Calculated properties

crystal; system; theory; result
2H-molybdenum(IV) selenide; interstitial carbon; DD-RSH-CAM; "nearest-neighbour distance d_NN of C (neighbour: Se), charge 0 1.81 Å; nearest-neighbour distance d_NN of C (neighbour: Se), charge -1 1.83 Å; nearest-neighbour distance d_NN of C (neighbour: Se), charge -2 1.85 Å"
monoclinic diarsenic triselenide; carbon-on-arsenic substitution, site 4e (3 × Se, mean bond length 2.42 Å); r2SCAN+rVV10; "nearest-neighbour distance d_NN of C (neighbour: Se), charge +1 1.85 Å; Δr(C) from the lattice site, q = +1 0.93 Å; nearest-neighbour distance d_NN of C (neighbour: Se), charge 0 1.87 Å; Δr(C) from the lattice site, q = 0 1.02 Å; nearest-neighbour distance d_NN of C (neighbour: Se), charge -1 1.83 Å; Δr(C) from the lattice site, q = -1 1.06 Å"